DFT results

At the r2SCAN+rVV10 level, Na2HfCl6 [R-3] shows a theoretical least direct gap with spin-orbit coupling of 4.56 eV.
According to r2SCAN, Li3AuSe2 [Ibam] has a theoretical least direct gap with spin-orbit coupling of 2.39 eV.